Crystal & Symmetry & System & Theory & Remark & Result \\
\hline
In$_7$As$_3$Sb$_4$ & C2/m, No. 12 & mercury replacing indium (next to 1 As and 5 Sb), 1 of 21 replaced & DFT-r2SCAN & - & ΔE$_{sub}$ 0.5 eV \\
Sc$_4$SiAsS$_2$ & P2/m, No. 10 & zinc replacing silicon, 1 of 4 replaced & r2SCAN+SOC & - & DOS within ~0.4 eV of E$_F$ 0.331 states/eV per atom \\
Ag$_2$GaAl$_6$ (100) surface & C2/m, No. 12 & d$_{slab}$ = 8.5 Å & DFT-PBEsol & - & work function 4.1 eV \\
FePt$_2$ (10$\bar{1}$0) surface & P$\bar{6}$2m, No. 189 & d$_{slab}$ = 19.1 Å & DFT-PBEsol & - & work function 5.2 eV \\
LaTa$_2$Fe$_3$ & P4/mmm, No. 123 & - & PBEsol+DMFT & - & calculated bandgap 0.0 eV \\
MgCdSeTe (11$\bar{2}$0) surface & R3m, No. 160 & d$_{slab}$ = 6.6 Å & r2SCAN+D3(BJ)-ATM & - & ionization potential (IP) 5.8 eV \\
CuBiS$_2$ (11$\bar{2}$0) surface & R$\bar{3}$m, No. 166 & d$_{slab}$ = 10.4 Å & SOGGA & - & electron affinity χ 4.2 eV \\
SnPtSe$_4$ & C2/m, No. 12 & 2D slab, 1 monolayer & DFT-HSE06 & - & calculated bandgap 1.6 eV \\
Mg2Zn2SiGeO8 & Cm & - & HSE03 & - & calculated bandgap 3.6 eV \\
Bi4SeS2 & R-3m & neutral S-on-Se antisite, 28-atom cell & rev-vdW-DF2 & - & DOS within ~0.4 eV of E$_F$ 0.210 states/eV per atom \\
ScCoBN & P4/nmm & In substituting for Sc, 1 in 8 & DFT-r2SCAN & - & DOS within ~0.4 eV of E$_F$ 0.299 states/eV per atom \\
L12 NbIr$_3$ & - & tin replacing iridium, 1 of 24 replaced & DFT-PBEsol & - & DOS within ~0.4 eV of E$_F$ 0.419 states/eV per atom \\
Cs$_5$AuAs$_2$ (11$\bar{2}$0) surface & R$\bar{3}$m, No. 166 & d$_{slab}$ = 12.3 Å & DFT-r2SCAN & - & surface energy 0.2 J m⁻² \\
Nb2MoAlC2 & P3m1 & neutral Mo-on-Al antisite (next to 6 Al, 3 Mo and 3 Nb), 48-atom cell, from the pure elements & vdW-DF2 & doubtful: it includes the strain energy of another functional's geometry & ΔE$_f$ 1.4 eV \\
Ca$_2$Cu$_4$Si$_3$P & P4mm, No. 99 & neutral missing silicon atom (site 1 of 3), 30-atom cell, chemical potentials of the pure elements & WC & doubtful: it includes the strain energy of another functional's geometry & ΔE$_f$ 2.2 eV \\
TiMnCoGe (110) surface & F$\bar{4}$3m, No. 216 & d$_{slab}$ = 4.1 Å & PBEsol+DMFT & - & largest screened d-shell local moment in the paramagnetic phase 2.024 μB; largest instantaneous d-shell magnetic moment 2.675 μB \\